CsCu3TiSe4 (space group P2_1/m) was studied in r2SCAN+rVV10, where its ρ equals 5.28 g/cm3, its E_hull (compound itself excluded from the hull) equals -10 meV/atom and its cohesive energy per atom equals 4.08 eV/atom.

barium trisulfide (BaS3) (space group P-42_1m) was studied in r²SCAN, where its ρ equals 3.85 g/cm3, its E_hull (compound itself excluded from the hull) equals -27 meV/atom and its cohesive energy per atom equals 3.99 eV/atom. In the lab, it shows a density of 3.94 g/cm³ (single crystal, X-ray density, X-ray diffraction).

Within rev-vdW-DF2, Bi2GeTe4 (space group R-3m) is found to have a ρ of 7.30 g/cm3 and an E_hull (compound itself excluded from the hull) of 4 meV/atom. As measured, it has a density of 7.54 g/cm³ (hexagonal).

LiHfAu4 (space group C2/m) was studied in r²SCAN, where its ρ equals 15.47 g/cm3, its E_hull (compound itself excluded from the hull) equals 25 meV/atom, its cohesive energy per atom equals 4.12 eV/atom and its density of states at the Fermi energy equals 0.37 per eV per atom.

K3Tl3Bi2 (space group Cmcm) was studied in r²SCAN, where its ρ equals 5.83 g/cm3, its E_hull (compound itself excluded from the hull) equals 15 meV/atom and its cohesive energy per atom equals 2.00 eV/atom.

Within r2SCAN+rVV10, AgZn2GaSe4 (space group Cm) is found to have a ρ of 5.51 g/cm3, an E_hull (compound itself excluded from the hull) of 50 meV/atom and a cohesive energy per atom of 3.17 eV/atom.

Within r²SCAN, Cu3V4O12 (space group Im-3) is found to have a ρ of 5.28 g/cm3, an E_hull (compound itself excluded from the hull) of 52 meV/atom, a cohesive energy per atom of 5.36 eV/atom and a density of states at the Fermi energy of 0.22 per eV per atom.

Within r²SCAN, Sr4SnN4 (space group P-1) is found to have a ρ of 5.01 g/cm3, an E_hull (compound itself excluded from the hull) of 30 meV/atom and a cohesive energy per atom of 3.98 eV/atom.

Within GGA-PBEsol, Ti4Zn3Al (space group Pmmm) is found to have a ρ of 5.72 g/cm3, an E_hull (compound itself excluded from the hull) of 3 meV/atom and a density of states at the Fermi energy of 1.06 per eV per atom.

Sb2Se (space group P-3m1) was studied in r2SCAN+D4, where its ρ equals 6.10 g/cm3, its E_hull (compound itself excluded from the hull) equals 22 meV/atom and its density of states at the Fermi energy equals 0.04 per eV per atom.

Within r²SCAN, A15 Nb3Si (space group Pm-3n) is found to have a ρ of 7.69 g/cm3, an E_hull (compound itself excluded from the hull) of 84 meV/atom, a cohesive energy per atom of 6.40 eV/atom and a density of states at the Fermi energy of 1.30 per eV per atom. Experimentally, Nb3Si (Ti3P type, P42/n) has a density of 7.52 g/cm³ (from lattice parameters).

Within r²SCAN, LiZnGe (space group Imm2) is found to have a ρ of 4.88 g/cm3, an E_hull (compound itself excluded from the hull) of 50 meV/atom, a cohesive energy per atom of 2.53 eV/atom and a density of states at the Fermi energy of 0.17 per eV per atom.

Within r²SCAN, Nb3Se2 (space group I4/mmm) is found to have a ρ of 7.15 g/cm3, an E_hull (compound itself excluded from the hull) of 18 meV/atom, a cohesive energy per atom of 5.59 eV/atom and a density of states at the Fermi energy of 0.37 per eV per atom.

Within r²SCAN, Y2AsSe (space group R-3m) is found to have a ρ of 5.65 g/cm3, an E_hull (compound itself excluded from the hull) of -7 meV/atom, a cohesive energy per atom of 5.40 eV/atom and a density of states at the Fermi energy of 0.34 per eV per atom.

Th2Co6B (space group Fm-3m) was studied in r²SCAN, where its ρ equals 11.29 g/cm3, its E_hull (compound itself excluded from the hull) equals 119 meV/atom, its cohesive energy per atom equals 5.24 eV/atom and its density of states at the Fermi energy equals 0.35 per eV per atom.

Within r²SCAN, Ca4GdSe5 (space group I4/mmm) is found to have a ρ of 4.60 g/cm3, an E_hull (compound itself excluded from the hull) of 14 meV/atom, a cohesive energy per atom of 4.75 eV/atom and a density of states at the Fermi energy of 0.20 per eV per atom.